a switching path (energies and Berry phases in r2SCAN+rVV10) gives LiH4BO4 [P2] an ideal switching field of 122.9 MV/cm.

a switching path (energies and Berry phases in r2SCAN+U) predicts that CrGeO₄H [Pm] has an ideal switching field of 18.8 MV/cm.